Computed values

Ga2Ag2Se3Te [C2], Sb-on-Se substitution (Sb_Se) (site 1 of 2), site fraction 1/12 by r2SCAN+D3(BJ) (remark: doubtful) => net spin moment of the cell 0.198 μB, largest spin moment on one atom 0.048 μB
TiRb2F5 [P4/mmm], Cl-on-F substitution (Cl_F) (2-fold site), site fraction 1/20 by LDA (remark: doubtful: it includes the strain energy of another functional's geometry) => substitution energy 3.2 eV
ScLa3O6 [Cmc21] by PBEsol => calculated widest gap near the Fermi level 3.848 eV, calculated gap between filled and empty levels 3.848 eV
Pt2SrB [P3212] by LDA => density of states within about 0.4 eV of the Fermi level 0.356 states/eV per atom
post-perovskite IrCaO3, Cl-on-O substitution (Cl_O) (4-fold site), site fraction 1/18 by rVV10 (remark: doubtful: it includes the strain energy of another functional's geometry) => substitution energy 2.7 eV
MoTi3Si4 [Cmc21], neutral Ti on the Mo site (Ti_Mo), supercell size: 32 atoms by r2SCAN => mean outward shift of the defect site's first shell of neighbours 0.007 Å, largest shift of a host atom 0.024 Å
Ti4C [R-3m] by MS1 => density of states within about 0.2 eV of the Fermi level 0.990 states/eV per atom
RuKTeO6 (11-20) [P312], 7.8 Å thick film by r2SCAN (remark: not the ground state) => net moment 0.2 μB per atom
zinc-blende ZnS [F-43m], Si substituting for S, 1 in 16 by PBEsol+SOC => net spin moment of the cell 1.997 μB, largest spin moment on one atom 0.337 μB, largest orbital moment on one atom, in size 0.002 μB
Sn2Pd2Y (100) [P4/nmm], 6.6 Å thick film by r2SCAN => surface energy 1.1 J/m²
In2Ir, (110) surface slab, thickness ≈ 9 Å by rMS-RPBEl => work function 4.2 eV
Hf3Ta4C7 [Cm] by r2SCAN => density of states within about 0.4 eV of the Fermi level 0.245 states/eV per atom
YRh3Sn2 [P6mm], neutral Rh vacancy, 36-atom cell, from the pure elements by HSE06 (remark: doubtful: it includes the strain energy of another functional's geometry) => defect formation energy 2.0 eV
TiHfSe4 [P-3m1], Sc-on-Hf substitution (Sc_Hf), site fraction 1/6 by r2SCAN+D3(BJ) => lattice constant a 3.652 Å, lattice constant c 24.22 Å, mean distance from the doped site to its 6 nearest neighbours 2.662 Å, change in volume per atom -1.027 %
Pt3TeS3Se2 [P3m1], neutral interstitial F (F_i), 36-atom supercell, referenced to the pure elements by r2SCAN+D3(BJ) => defect formation energy -1.4 eV
PbO2 (110) [I4/m], 15.9 Å thick film by rev-vdW-DF2 (remark: doubtful: it includes the strain energy of another functional's geometry) => surface energy 0.5 J/m²